DFT results

- ScCuGa5 in P4/mmm: DFT-r2SCAN absorption of a small sphere in water (400 to 700 nm) 11 μm²/μm³, absorption of a small sphere in water (700 to 1350 nm) 3.6 μm²/μm³